Simulation summary

According to PBEsol, Si: silicon with 2 Al and 1 P added, and 4 Si removed, in charge state −2, structure 98c5f7 has an energy from the start of -0.12 eV.